[r²SCAN+D3(BJ)] Te₄As₃PI₄ (No. 156), ε_[11̄00] = +0.8%, uniaxial (remark: without LO-TO splitting): ω_max(Γ) = 257 cm^-1
[PBEsol] Pd₃MoSe₅ (No. 146) (remark: without LO-TO splitting): ω_max(Γ) = 276 cm^-1
[r²SCAN+D3(BJ)-ATM] Ca₃PF₃ (No. 11) (remark: without LO-TO splitting): ω_max(Γ) = 494 cm^-1
[PBEsol] AlP (No. 136), (100) biaxial strain, ε = +3% (remark: without LO-TO splitting): ω_max(Γ) = 435 cm^-1